First-principles data

* InO4Ta in Cmmm, [010]–[100] shear strain: +4.5%: HSE06 hybrid DFT calculated lowest direct bandgap 4.172 eV
* I6MgRbSb in P312: LDA (VWN) calculated lowest direct bandgap 2.486 eV
* BaZnPt2O6 in Amm2: DD-r2SCANH calculated lowest direct bandgap 2.542 eV
* AsLaPd in F-43m: B1WC calculated lowest direct bandgap 1.540 eV
* galena (PbS) in Fm-3m, +2% equibiaxial strain in (111): WC (remark: doubtful: the gap is so narrow that the bands may be crossed or inverted) calculated lowest direct bandgap 0.304 eV; vs measured: unstrained PbS (rocksalt, Fm-3m): smallest direct gap = 0.41 eV (300 K)
* Al2S2Se in Imm2, with the lattice vectors of Ga2S2Se: HSE06 hybrid DFT calculated lowest direct bandgap 2.184 eV
* Ca6Se3TeS2 in C2/m: DFT-LDA calculated lowest direct bandgap 1.847 eV
* H2KPdRb in I4mm: HSE06 hybrid DFT calculated lowest direct bandgap 2.059 eV